DFT results

| Compound | Space group | Case | Functional | e²qQ/h of ²⁷Al [MHz] | Voronoi spin population of the atom [electrons] |
|---|---|---|---|---|---|
| w-AlN | - | sulfur–zirconium defect pair (S_N–Zr_Al), charge 0, spin 1, about C3v symmetry, nucleus: Al with 3 N at 1.85 to 1.87 Å and 1 S at 2.19 Å, 3.77 Å from the atom with the most spin, mean of 3 alike | r2SCAN on HSE06 geometries | 9.19 | 0.025 |
| α-Al2O3 | R-3c | Y on Al's site next to Zr on Al's site, charge -1, spin 1, about C1 symmetry, nucleus: Al with 6 O at 1.84 to 2.02 Å, 3.55 Å from the atom with the most spin | DD-PBE0 on HSE06 geometries | -7.55 | 0.004 |